Simulation summary

Q: What does HSE06, as a correction to r2SCAN+rVV10 give for the (10-1) face of UV2O7(SeO3) in P-1, no. 2?
A: The ionisation energy by HSE06 is 9.03 eV and the electron affinity by HSE06 is 5.47 eV.

Q: What does HSE06, as a correction to r2SCAN+rVV10 give for the (001) surface of NbO(AsO4) in P4/n?
A: The ionisation energy by HSE06 is 10.44 eV and the electron affinity by HSE06 is 5.70 eV.

Q: What does HSE06, as a correction to r2SCAN give for the (12-1) surface of HfZrO4 in P21/c (against: InP)?
A: The ionisation energy by HSE06 is 8.20 eV and the electron affinity by HSE06 is 2.71 eV.

Task: estimate the HSE06, as a correction to r2SCAN+rVV10 result for the (10-14) face of NaDyO2 in R-3m, no. 166 (against: CdTe) (remark: about 2.2 eV less on a face of like energy; 4f levels left out).
Answer: ionisation energy by HSE06 5.63 eV and electron affinity by HSE06 -0.32 eV

Task: estimate the HSE06, as a correction to r2SCAN+rVV10 result for the (010) face of Cs2LiAlAs2 in Ibam, no. 72.
Answer: ionisation energy by HSE06 1.67 eV and electron affinity by HSE06 at the most stable face -0.42 eV

Q: What does HSE06, as a correction to r2SCAN+rVV10 give for the (10-10) face of wurtzite beryllium selenide (atoms: relaxed in HSE06, against: CdTe)?
A: The ionisation energy by HSE06 is 6.38 eV and the electron affinity by HSE06 is 2.27 eV.

Task: estimate the HSE06, with the vacuum from r2SCAN+rVV10 result for the (0001) face of 2H-LiNbS2 in P63/mmc, no. 194 (against: TiO2).
Answer: ionisation energy by HSE06 1.78 eV and electron affinity by HSE06 0.63 eV

Q: What does HSE06, as a correction to r2SCAN+rVV10 give for the (001) face of Cd5Zn(OH)S5Cl in Pm, no. 6?
A: The ionisation energy by HSE06 is 7.63 eV and the electron affinity by HSE06 at the most stable face is 5.22 eV.

Q: What does HSE06, as a correction to r2SCAN+rVV10 give for the (100) face of YIrO4 in P21/c, no. 14?
A: The ionisation energy by HSE06 is 5.20 eV and the electron affinity by HSE06 at the most stable face is 4.03 eV.

Task: estimate the HSE06, as a correction to r2SCAN+rVV10 result for the (100) surface of Pb3Ti2O7 in Cmc21 (atoms: as cut, against: water).
Answer: ionisation energy by HSE06 5.16 eV and electron affinity by HSE06 1.74 eV

Task: estimate the HSE06, as a correction to r2SCAN+rVV10 result for the (001) face of (NH4)3Ti4O6F7 in C2, no. 5.
Answer: ionisation energy by HSE06 9.09 eV and electron affinity by HSE06 5.48 eV

Q: What does HSE06, with the vacuum from r2SCAN+rVV10 give for the (0001) face of CaPb2MgTe2O12 in P-3, no. 147?
A: The ionisation energy by HSE06 is 10.16 eV and the electron affinity by HSE06 is 7.03 eV.

Task: estimate the HSE06, as a correction to r2SCAN+rVV10 result for the (001) face of AgIn2SbTe2 in I-4m2, no. 119.
Answer: ionisation energy by HSE06 5.04 eV and electron affinity by HSE06 at the most stable face 4.41 eV

Q: What does HSE06, as a correction to r2SCAN+rVV10 give for the (010) face of CdZnGe2N4 in Pc, no. 7 (against: water) (remark: about 0.4 eV more on a face of like energy)?
A: The ionisation energy by HSE06 is 6.25 eV and the electron affinity by HSE06 is 3.36 eV.

Task: estimate the HSE06, as a correction to r2SCAN result for the (130) face of calcium titanate-type magnesium aluminium oxide (against: GaN).
Answer: ionisation energy by HSE06 6.61 eV and electron affinity by HSE06 -0.57 eV

Task: estimate the HSE06, as a correction to r2SCAN+rVV10 result for the (100) face of Cu2SiS3 in Cmc21, no. 36.
Answer: ionisation energy by HSE06 5.69 eV and electron affinity by HSE06 at the most stable face 3.30 eV